Task: estimate the DFT-r2SCAN result for Y3Cu4Ge4 in Immm.
Answer: formation energy from the elements -0.70 eV/atom

Q: What does r²SCAN+rVV10 give for Ti2CCl2 in R-3m?
A: The interlayer sliding barrier is 1.18 meV/Å².

Task: estimate the r²SCAN+rVV10 result for Hf2Se in P63/mmc.
Answer: crystallographic density D_x 11.68 g cm⁻³, energy above the convex hull of competing phases -40 meV atom⁻¹, E_coh 6.31 eV/atom and electronic density of states at the Fermi level N(E_F) 0.35 per eV per atom

Task: estimate the HSE06+D3 result for In2TeO6 in P321.
Answer: net magnetization 0.00 μ_B/atom

Q: What does r²SCAN+rVV10 give for SmAuSb2 in P4/nmm?
A: The volume per atom is 24.6 A^3/atom.

Q: What does DFT-r2SCAN give for Ba2PdAu in Fm-3m?
A: The formation energy from the elements is -0.65 eV/atom.

Task: estimate the DFT-HSE06 result for Rb2HfF6 in P-3m1.
Answer: calculated E_gap 9.54 eV

Task: estimate the DFT-r2SCAN result for Tm3Y2Pd2Tl in I-42m.
Answer: volume per atom 25.2 A^3/atom

Task: estimate the DFT-r2SCAN result for Ruddlesden-Popper Ba2ZrO4 in I4/mmm.
Answer: net magnetization 0.00 μ_B/atom

Q: What does a learned potential, on slabs that it relaxed and DFT didn't give for LaGa2 in P6/mmm?
A: The area-weighted surface energy of the Wulff shape (MLIP-relaxed slabs, no DFT relaxation) is 1.19 J/m², the area fraction of the dominant facet family in the Wulff shape (MLIP-relaxed slabs, no DFT relaxation) is 91 %, the flatness of the equilibrium crystal shape from slabs relaxed with a machine-learning potential rather than DFT is 1.08, the Wulff shape elongation (MLIP-relaxed slabs, no DFT relaxation) is 1 and the sphericity Ψ of the Wulff construction from slabs optimized with a machine-learned interatomic potential and not with DFT is 0.91.

Task: estimate the r²SCAN+rVV10 result for CuThNSe in P4/nmm.
Answer: net magnetization 0.00 μ_B/atom

Q: What does r²SCAN give for SiC (polytype 4H, dopant Al, dopant concentration 10^19.5/cm³, growth temp. 1800 °C, anion share 0.7)?
A: The base-10 logarithm of the hole concentration per cm³ is 18.75, the acceptor ionization energy is 0.160 eV, the log₁₀(solubility/cm⁻³) is 20.24 and the supersaturation of the dopant is -0.615 eV.

Q: What does r²SCAN give for ZnTe containing 10^17.9 P atoms/cm³, grown at 750 °C and anion richness 0.45 (0 = anion-poor, 1 = anion-rich)?
A: The base-10 logarithm of the hole concentration per cm³ is 17.93, the acceptor ionization energy is 0.0447 eV and the supersaturation of the dopant is -0.781 eV.

Task: estimate the DFT-PBE result for the (110) surface of Th3GeS2 in I4/mmm.
Answer: γ_surf 0.75 J/m²

Task: estimate the HSE (33% exact exchange) result for cubic GaN doped with magnesium to a concentration of 10^16 cm⁻³ and annealed at 1000 °C after growth at 1100 °C, anion share 1 and a hydrogen pressure of 10^0 bar (remark: hydrogen from H2 or its compound with the anion, whichever gives it the lower chemical potential).
Answer: acceptor ionization energy 0.351 eV

Task: estimate the r²SCAN result for Sn in +3% strained Si(001) in the presence of As (Δμ = −0.2 eV).
Answer: surface formation energy 0.723 J/m², threshold chemical potential for clearing -0.908 eV, mean value of the surface stress 2.01 N/m, separation from the nearest phase boundary 0.65 eV and E_seg -0.488 eV